Computed values

According to rev-vdW-DF2, an ordered monolayer of the amine C6H7N (R-NH2 → RNH2*, R = phenyl) on bare monoclinic ZrO2(001) substrate (remark: this kind of calculation missed its lab check; at one density or more, includes a rearrangement of the surface) has a more stable of the coverages 2.48 and 3.73 by energy per molecule of 2.48 molecules/nm².